First-principles data

- Si–N bond scission in aqueous Si(NH<sub>2</sub>)<sub>3</sub>-N(CH<sub>3</sub>)<sub>2</sub>, a molecular model of SiCN, by H2O with the aid of H<sub>3</sub>PO<sub>4</sub>, 3 additional explicit water molecules, 1 M etchant, associative mechanism: LC-ωPBE-D3(BJ)/SMD//B3LYP-D4 (remark: this method missed its lab check; probably overstates the barrier, as another protonated group would leave first; ωB97M-V's Si-N barriers are far below those from measured etch rates) Δ‡G at 25 °C (greatest increase from the reactants or any preceding local minimum, counting those off the path) 85.3 kJ mol⁻¹, decadic logarithm of the Eyring–Polanyi rate per bond in s⁻¹ at 25 °C with etchant at 1 mol dm⁻³ -2.2
- O at a subsurface interstitial site of Rh(100), weakest-bound O at 10.4 atoms/nm² (6/cell), most stable site at 2.15–4.3 Å depth, others still adsorbed: RPBE on rescaled rev-vdW-DF2 geometries (remark: the same calculation in rev-vdW-DF2 missed its lab check on pure metals; the layer reconstructs the surface, and other reconstructions may be lower) energy relative to adsorbed O 2.09 eV
- surface step CHCHCHCHCH* + O* → CHCHCHCHC* + OH* on the (0001) face of ruthenium: r2SCAN+rVV10//rev-vdW-DF2 (remark: not checked against measurements) ΔE of reaction with adsorbates at infinite separation 0.29 eV
- non-crystalline In-Ga oxide of metal composition In:Ga = 2:1, O atom (bonded to 3 In; 3.51 Å from the defect) at an O vacancy holding one H (charge +1; as H on metal; the missing O was bonded to 1 In and 2 Ga; nearest metals Ga at 2.1 Å, Ga at 2.5 Å, In at 3.1 Å, Ga at 3.2 Å and Ga at 3.6 Å): LAK on r2SCAN geometries (remark: such values missed their lab check; a learned potential made the glass) oxygen-17 quadrupolar coupling C_Q 5.62 MHz
- gas-phase dissociation CF2=CFCH=CH2⁺ → C2F3⁺ + C2H3, parent molecule: 1,1,2-trifluoro-1,3-butadiene: ωB97M-V//ωB97X-D3(BJ) (remark: not checked against measurements; a ground state's spin is unsure) fragmentation energy at 0 K 6.49 eV
- isolated Br⁰–Nb⁰ atom pair, lowest electronic state found, relative to the separated-atom limit: scalar-relativistic PBE0 (remark: not checked against measurements) interaction energy at a separation of 0.7 Å 687.6 eV, interaction energy at a separation of 0.8 Å 428.1 eV, interaction energy at a separation of 0.9 Å 276.5 eV, interaction energy at a separation of 1 Å 180.7 eV, interaction energy at a separation of 1.1 Å 119.0 eV, interaction energy at a separation of 1.2 Å 78.77 eV
- intermediate of the gas-phase protolysis PtCl2(CO)2 + CH3CH(CH3)OH → Pt(CH3CH(CH3)O)Cl(CO)2 + HCl, spin singlet, having only the reactant's H-O and the product's Pt-O among the reacting bonds: ωB97X-D3(BJ) distance between the H and Cl atoms that become bonded in the reaction 1.99 angstrom, H–Cl Mayer BO (bond made in the reaction) 0.21
- dissociation of aqueous [SnF(OH)<sub>3</sub>(H<sub>2</sub>O)<sub>2</sub>] into H⁺ and [SnF(OH)<sub>4</sub>(H<sub>2</sub>O)]⁻: DLPNO-CCSD(T)/CBS//B3LYP-D4 plus ωB97M-V/SMD solvation with no outer waters and a literature proton hydration energy (remark: the same calculation in ωB97M-V/SMD missed its lab check; the method's mean absolute error on like measurements is 4.4 log units) pK_a at 25 °C 5.3